First-principles data

tantalum metal [Im-3m], bound vacancy–boron pair, B coordinated by 9 Ta | PBEsol on rescaled r²SCAN geometries (remark: not checked against measurements) | vacancy trapping energy of interstitial boron neglecting zero-point energy (positive when trapping is favorable): 1.50 eV | B–vacancy binding energy (relative to interstitial B, positive for attraction, with r2SCAN ZPE correction): 1.57 eV
Ta2N [P-31m], B trapped at a vacancy of Ta, B next to 5 Ta and 2 N | DFT (r2SCAN) (remark: not checked against measurements; the lowest interstitial has a host atom off its site, which may take a high barrier to reach; in the undisturbed crystal it would dissolve less, bind to vacancies more strongly and perhaps move faster; a site further from the vacancy may bind it more) | vacancy trapping energy of interstitial boron neglecting zero-point energy (positive when trapping is favorable): 0.00 eV | Eb of interstitial B to the vacancy (with ZPE, Eb > 0 for attraction): 0.02 eV
MoP [P-6m2], B trapped at a vacancy of Mo, B next to 3 P and 3 Mo | RPBE on rescaled r²SCAN geometries (remark: not checked against measurements) | vacancy trapping energy of interstitial boron neglecting zero-point energy (positive when trapping is favorable): 0.76 eV | B–vacancy binding energy (relative to interstitial B, positive for attraction, with r2SCAN ZPE correction): 0.76 eV